Computed values

## GaInAg$_{2}$Se$_{4}$ (100) (space group I-4, no. 82), 15.0 Å film
PBE+D3 results
remark: doubtful: it includes the strain energy of another functional's geometry
surface energy: 0.80 J/m2

## GeSi2N4 (space group P21/m), (010) surface, 5.9 Å film
PBEsol results
ionization potential: 6.23 eV

## WTiGe$_{2}$Si$_{2}$ (110) (space group F222, no. 22), 6.2 Å film
PBEsol results
calculated band gap: 0.00 eV

## Al$_{3}$Mg (space group Cmmm, no. 65), neutral magnesium vacancy (V$_\text{Mg}$), 32-atom cell
PBEsol results
density of states within about 0.4 eV of the Fermi level: 0.389 states/eV per atom

## Ti$_{3}$NbO$_{8}$ (space group Cmmm, no. 65), nitrogen substitutional on oxygen (N$_\text{O}$) (site 2 of 3), 6.25% N
optB86b-vdW results
density of states within about 0.4 eV of the Fermi level: 0.410 states/eV per atom

## CuCaP (11-20) (space group P6$_{3}$/mmc, no. 194), 6.0 Å film
PBEsol results
surface energy: 1.31 J/m2

## ordered Sc$_{0.5}$Al$_{0.5}$N (space group Pmmn, no. 59)
revPBE results
remark: doubtful: it includes the strain energy of another functional's geometry
formation energy: -1.28 eV/atom

## Sc3InGa2N6 (space group R3)
r2SCAN+D3(BJ) results
formation energy: -1.19 eV/atom